Calculated properties

According to DFT-PBEsol, ZnAg₂SiSO₃ (space group Pc) has an average electron effective mass of 0.23 m₀.